Na2SO4 (Fd-3m) was studied in r²SCAN, where its calculated minimum direct band gap equals 5.47 eV.